Fe2OSe in Cmmm, orthorhombic (under biaxial strain of +2% in the (001) plane, other dimensions fixed) was studied in PBEsol (remark: doubtful), where its strain energy E_s equals 10.21 meV/atom.
CuPt-ordered InGaAs2 in R3m, rhombohedral (+2% isotropic strain within the (0001) plane) was studied in PBE+D3(BJ), where its strain energy E_s equals 7.417 meV/atom and its average in-plane stress (tensile positive) equals 2.332 GPa.
GeSiS4 in I-4 (+2.4% uniaxial strain along [110]) was studied in MACE-MPA-0+D3(BJ) (machine-learned potential), where its strain energy E_s equals 1.156 meV/atom and its uniaxial stress σ (positive in tension) equals 0.659 GPa.
Within LDA, SiGe3C4 in P-43m (+3% biaxial strain in the (111) plane, other dimensions held) is found to have a strain energy E_s of 32.37 meV/atom and an average in-plane stress (tensile positive) of 14.41 GPa.
Within r2SCAN, tetragonal strontium acetylide in I4/mmm, tetragonal (under uniaxial strain of +3% in the [110] direction) is found to have a strain energy E_s of 4.565 meV/atom and a uniaxial stress σ (positive in tension) of 2.418 GPa.
ditantalum pentoxide in Cmmm, orthorhombic (under uniaxial strain of +4.5% in the [001] direction) was studied in LDA, where its strain energy E_s equals 57.77 meV/atom and its uniaxial stress σ (positive in tension) equals 29.09 GPa.
Within SCAN, KH2PO3Te in Cm (-1.2% uniaxial strain along [010]) is found to have a strain energy E_s of 0.366 meV/atom and a uniaxial stress σ (positive in tension) of -0.529 GPa.
Within r2SCAN, YLuTa2O8 in C2, monoclinic (under biaxial strain of +2.4% in the (001) plane, other dimensions fixed) (remark: doubtful) is found to have a strain energy E_s of 13.43 meV/atom.
TaNb3N4 in Pmm2 (-3% biaxial strain in the (001) plane, other dimensions held) was studied in PET-OMAD-S (machine-learned potential), where its strain energy E_s equals 44.13 meV/atom and its average in-plane stress (tensile positive) equals -24.38 GPa.
Within SevenNet-l3i5 (machine-learned potential), Ir11Ni in P-6m2, hexagonal (under uniaxial strain of +2.4% in the [1-100] direction) is found to have a strain energy E_s of 7.559 meV/atom and a uniaxial stress σ (positive in tension) of 6.904 GPa.
Within r2SCAN, a sheet of Zr2S3Se (isotropic in-plane strain of +1.6%) is found to have a strain energy E_s of 6.842 meV/atom and an average in-plane stress (tensile positive) of 1.812 N/m.
Within PET-OMat-S (machine-learned potential), Ta2As3P in Cm (+2% uniaxial strain along [001]) is found to have a strain energy E_s of 4.655 meV/atom and a uniaxial stress σ (positive in tension) of 4.070 GPa.
Within LDA, 2H-indium monoarsenide (-3% isotropic strain within the (0001) plane) is found to have a strain energy E_s of 21.51 meV/atom and an average in-plane stress (tensile positive) of -4.176 GPa.
Within GFN1-xTB (tight binding), SnSi5C6 in P3m1, trigonal (+2% strain along [0001], no Poisson relaxation) is found to have a strain energy E_s of 6.058 meV/atom and a uniaxial stress σ (positive in tension) of 8.169 GPa.
Fe2Co2PtNi3 in Pmm2, orthorhombic (-2.4% strain along [100], no Poisson relaxation) was studied in SevenNet-0 (machine-learned potential), where its strain energy E_s equals 4.947 meV/atom and its uniaxial stress σ (positive in tension) equals -5.782 GPa.
Within CHGNet 0.3.0 (machine-learned potential), RuCoCuAl3 in Amm2, orthorhombic (under uniaxial strain of +2.4% in the [100] direction) is found to have a strain energy E_s of 1.937 meV/atom and a uniaxial stress σ (positive in tension) of 1.942 GPa.